First-principles data

crystal	space group	system	method	remark	result
YNb3C3	No. 187	+3% biaxial strain in the (0001) plane	WC	-	electronic DOS in a window of about ±0.2 eV centered on the Fermi energy 1.092 states/eV per atom
Mn2CoNi	P4/mmm	-	DFT-r2SCAN	-	electronic DOS in a window of about ±0.2 eV centered on the Fermi energy 0.527 states/eV per atom; average Fermi velocity 2.816 10⁵ m/s; maximum site-projected spin moment 3.476 μB
NbWS4	P-6m2	+2% biaxial strain in the (0001) plane	optB86b-vdW	-	electronic DOS in a window of about ±0.2 eV centered on the Fermi energy 0.452 states/eV per atom
Pb2BiNbO6	No. 123	-	DFT-PBE	-	electronic DOS in a window of about ±0.2 eV centered on the Fermi energy 0.220 states/eV per atom
NaCl-type lanthanum monotelluride	-	-	DFT-PBE	-	electronic DOS in a window of about ±0.2 eV centered on the Fermi energy 0.736 states/eV per atom; average Fermi velocity 6.061 10⁵ m/s; Hill shear modulus 21.51 GPa; Young's modulus (Voigt–Reuss–Hill average) 57.14 GPa; C11 139.5 GPa; C12 13.30 GPa
Cu3Zn	No. 47	-	DFT-PBEsol	-	electronic DOS in a window of about ±0.2 eV centered on the Fermi energy 0.307 states/eV per atom; average Fermi velocity 9.316 10⁵ m/s
Ru3Co2Ni	P-3m1	-	PW91	-	electronic DOS in a window of about ±0.2 eV centered on the Fermi energy 1.357 states/eV per atom; spin polarization around the Fermi energy -8.05 %; maximum site-projected spin moment 1.125 μB
AlSbP2Cl2	No. 10	-	DFT (LDA)	-	electronic DOS in a window of about ±0.2 eV centered on the Fermi energy 0.244 states/eV per atom
ReZn	No. 221	on the lattice of MnZn	PW91	-	electronic DOS in a window of about ±0.2 eV centered on the Fermi energy 0.778 states/eV per atom; average Fermi velocity 6.026 10⁵ m/s
hcp elemental silver	-	-	SCC-DFTB (tight binding)	-	electronic DOS in a window of about ±0.2 eV centered on the Fermi energy 0.354 states/eV per atom; average Fermi velocity 11.11 10⁵ m/s
Hf2Nb2CrN5	No. 160	-3% biaxial strain in the (0001) plane	DFT-PBEsol	-	electronic DOS in a window of about ±0.2 eV centered on the Fermi energy 0.319 states/eV per atom; maximum site-projected spin moment 2.127 μB; strain energy per atom 30.83 meV atom⁻¹; average of the two in-plane principal stresses (tension taken as positive) -16.20 GPa
LaYPt4Si4	Cmmm	+1% uniaxial strain along [100]	SCAN	-	electronic DOS in a window of about ±0.2 eV centered on the Fermi energy 0.331 states/eV per atom
ZrHf3Si2Ge2	No. 25	at 12 GPa	DFT-PBE	-	electronic DOS in a window of about ±0.2 eV centered on the Fermi energy 0.408 states/eV per atom
PtNi3GeSi3	Pm	-1.2% uniaxial strain along [010]	DFT-PBEsol	-	electronic DOS in a window of about ±0.2 eV centered on the Fermi energy 0.315 states/eV per atom; strain energy per atom 0.758 meV atom⁻¹; tension-positive uniaxial stress -1.296 GPa
TiTaN2	No. 187	at 2 GPa	LAK	-	electronic DOS in a window of about ±0.2 eV centered on the Fermi energy 0.432 states/eV per atom; average Fermi velocity 3.853 10⁵ m/s
FeIrNi	No. 44	-	WC	not the ground state; doubtful	electronic DOS in a window of about ±0.2 eV centered on the Fermi energy 1.213 states/eV per atom; average Fermi velocity 2.862 10⁵ m/s
BaSb2	P21/m	+3% biaxial strain in the (001) plane	WC	-	electronic DOS in a window of about ±0.2 eV centered on the Fermi energy 0.181 states/eV per atom
TiTa2W2Cr	No. 12	+1.2% uniaxial strain along [100]	DFT-PBEsol	-	electronic DOS in a window of about ±0.2 eV centered on the Fermi energy 0.440 states/eV per atom; strain energy per atom 1.915 meV atom⁻¹; tension-positive uniaxial stress 3.183 GPa
CoNiSi4	No. 123	-3.6% biaxial strain in the (001) plane, other dimensions held	DFT-PBE	-	electronic DOS in a window of about ±0.2 eV centered on the Fermi energy 0.166 states/eV per atom; strain energy per atom 43.81 meV atom⁻¹; average of the two in-plane principal stresses (tension taken as positive) -16.27 GPa
HfTiCSi	R3m	+4.5% biaxial strain in the (0001) plane	SCAN	-	electronic DOS in a window of about ±0.2 eV centered on the Fermi energy 0.432 states/eV per atom; average Fermi velocity 4.612 10⁵ m/s
MgPb	No. 51	+1.5% biaxial strain in the (001) plane	DFT-PBEsol	doubtful	electronic DOS in a window of about ±0.2 eV centered on the Fermi energy 0.403 states/eV per atom; strain energy per atom 3.118 meV atom⁻¹
Sb2CoNiO6	No. 99	-	r²SCAN+rVV10	-	electronic DOS in a window of about ±0.2 eV centered on the Fermi energy 0.281 states/eV per atom; spin polarization around the Fermi energy 15.73 %; maximum site-projected spin moment 1.227 μB
CoAuNi2Si4	No. 6	-1% biaxial strain in the (001) plane	DFT (LDA)	-	electronic DOS in a window of about ±0.2 eV centered on the Fermi energy 0.308 states/eV per atom
LaTiAl4	No. 191	+4.5% uniaxial strain along [11-20]	PW91	-	electronic DOS in a window of about ±0.2 eV centered on the Fermi energy 0.678 states/eV per atom